- bromargyrite (AgBr), (111) in-plane biaxial strain of +0.5%: PET-MAD-S 1.6+D3(BJ) (machine-learned potential) energy relative to the unstrained cell 0.158 meV/atom, mean in-plane stress, positive in tension 0.149 GPa
- ordered Si0.5Sn0.5 (Cm, monoclinic), (001) in-plane biaxial strain of -1%: DFT-PBEsol energy relative to the unstrained cell 1.874 meV/atom, mean in-plane stress, positive in tension -1.128 GPa
- Zn2GeSiN4 (Pc), +2.25% biaxial strain in the (001) plane, other dimensions held: DFT-PBEsol (remark: doubtful) energy relative to the unstrained cell 14.90 meV/atom
- alpha-CdIn2Se4, +2.25% [110]/[001] shear strain: DFT (LDA) energy relative to the unstrained cell 1.021 meV/atom, shear stress 0.544 GPa
- tetragonal NbRu, -0.5% uniaxial strain parallel to [110]: SevenNet-0 (machine-learned potential) energy relative to the unstrained cell 0.060 meV/atom, uniaxial stress, positive in tension -0.242 GPa
- ordered Ge0.25Si0.75 (P-4m2, tetragonal), (001) in-plane biaxial strain of -1.5%: GFN1-xTB (tight binding) energy relative to the unstrained cell 4.088 meV/atom, mean in-plane stress, positive in tension -1.945 GPa
- thenardite (Na2SO4), (001) in-plane biaxial strain of +1.5%: WC energy relative to the unstrained cell 1.627 meV/atom, mean in-plane stress, positive in tension 1.306 GPa
- ScIn2GaO6 (R3), +3% biaxial strain in the (0001) plane, other dimensions held: DFT-PBEsol energy relative to the unstrained cell 28.08 meV/atom, mean in-plane stress, positive in tension 11.90 GPa
- CoNiCu (Imm2), +3.6% shear strain between [010] and [100]: EAM (force field) energy relative to the unstrained cell 4.837 meV/atom, shear stress 3.807 GPa
- Cr2WMoN4 (Cm), +2.4% biaxial strain in the (100) plane: LAK (remark: doubtful: the cells may differ in a second way, such as a distortion that only some of them made, so their differences needn't come from the stated change) energy relative to the unstrained cell 21.10 meV/atom
- Zn3S2Se (P3m1, trigonal), (0001)-plane biaxial strain: +2%, cell clamped out of plane: DFT-PBEsol energy relative to the unstrained cell 7.530 meV/atom, mean in-plane stress, positive in tension 3.236 GPa
- beta-Ge3N4, (0001) in-plane biaxial strain of +2.4%: SevenNet-0 (machine-learned potential) energy relative to the unstrained cell 15.04 meV/atom, mean in-plane stress, positive in tension 7.679 GPa
- KNbO3 (Amm2), -2.25% biaxial strain in the (100) plane: DFT-PBEsol energy relative to the unstrained cell 13.14 meV/atom, mean in-plane stress, positive in tension -7.562 GPa
- Sc2InN3 (Immm, orthorhombic), (001) in-plane biaxial strain of +2.4%: PET-OMAD-S (machine-learned potential) energy relative to the unstrained cell 16.52 meV/atom, mean in-plane stress, positive in tension 9.173 GPa
- β-TeO3, (0001) in-plane biaxial strain of -3%: SevenNet-0 (machine-learned potential) energy relative to the unstrained cell 7.644 meV/atom, mean in-plane stress, positive in tension -3.677 GPa
- ordered Hf0.5Zr0.5O2 (I-4m2, tetragonal), +1.5% [110]/[001] shear strain: optB88-vdW energy relative to the unstrained cell 0.215 meV/atom, shear stress 0.329 GPa